Computed values

| Formula | Symmetry | Case | Theory | Pair interaction energy E<sub>int</sub> (negative values indicate attraction) [eV] |
|---|---|---|---|---|
| tetragonal Sc-Al-Au compound Sc<sub>8</sub>Al<sub>7</sub>Au | I4/mmm | close pair | CHGNet 0.3.0 (machine-learned potential) | -0.011 |
| monoclinic Si<sub>9</sub>C<sub>8</sub>As | Cm | close pair | CHGNet 0.3.0 (machine-learned potential) | -0.040 |
| orthorhombic magnesium aluminum phosphide (MgAl<sub>7</sub>P<sub>8</sub>) | Fmm2 | close pair | SevenNet-l3i5 (machine-learned potential) | 0.240 |
| rhombohedral Si<sub>7</sub>P | R-3m | far pair | r²SCAN | 0.028 |